Computed values

- AlO<sub>2</sub>SY (P4mm), neutral S vacancy (V<sub>S</sub>), vs. pure elements, 40 atoms/cell: HSE06 ΔE<sub>f</sub> 4.82 eV
- ClCu<sub>6</sub>InO<sub>8</sub> (Fm-3m), neutral He in an interstitial position (He<sub>i</sub>), vs. pure elements, 32 atoms/cell: r2SCAN ΔE<sub>f</sub> 0.99 eV
- Mo<sub>2</sub>Nb<sub>2</sub>Si<sub>10</sub>Ta (Fmmm), neutral Nb antisite on the Mo site (Nb<sub>Mo</sub>), vs. pure elements, 45 atoms/cell: r2SCAN ΔE<sub>f</sub> 0.02 eV
- MgO<sub>3</sub>Zn<sub>2</sub> (Pm), neutral Mg vacancy (V<sub>Mg</sub>) (site 2 of 2), vs. pure elements, 24 atoms/cell: r2SCAN+D3(BJ) ΔE<sub>f</sub> 8.74 eV